Simulation summary

- (101)-oriented alpha-cristobalite SiO2 with 4.9 Q3 Si-OH surface sites per nm², band of the O-H stretch of OH bonded to Hf (the lower in wavenumber of 2 such; one mode per cell) at the reacting site after the step Hf-O-H* + SiCl4 → Hf-O-SiCl3* + HCl (earlier: HfCl4 binds at O-H and loses Cl as HCl, then H2O replaces the grafted group's Cl with OH, releasing HCl (three times)), 1.6 nm² surface cell: rev-vdW-DF2 (remark: the product may have lower forms) average length of the stretching bonds 0.972 Å
- clean Si(100)-p(2×2) with buckled dimers, band of the antisymmetric C-H stretch of CH3 bonded to N (the lower in wavenumber of 2 such; 2 modes per cell) at the reacting site after the step SiMe3(NMe2) → SiMe3* + NMe2*, 1.2 nm² surface cell: DFT-PBEsol (remark: the product may have lower forms) average length of the stretching bonds 1.111 Å